DFT results

| Compound | Case | Functional | Remark | Average F–C ICOHP of added F bonded to 1 C [eV] | ICOBI_avg (F–C) for added F with 1 F–C bonds |
|---|---|---|---|---|---|
| initially bare diamond(100), with symmetric dimers (2×1), after adsorbing 4.0 HF per nm² | 1.01 nm² cell | r²SCAN+rVV10 | from a provisional projection; r2SCAN+rVV10's magnetism here may be an artefact | -11.95 | 0.87 |